Calculated properties

crystal  space group  system  functional  remark  result
Ti2W3  C2/m  -  EAM (force field)  without LO-TO splitting  highest phonon wavenumber at q = 0 (without LO–TO splitting) 294 1/cm
MoReS4  -  atomically thin sheet, uniaxial strain of +1.6% in the sheet plane, transverse to the shortest primitive vector, no Poisson relaxation  DFT (PBEsol)  -  vacuum work function 4.6 eV